First-principles data

## Al4As3P [P-43m]
r2SCAN results
enthalpy of mixing ΔH_mix from the F-43m end members AlP and AlAs: 5.162 meV atom⁻¹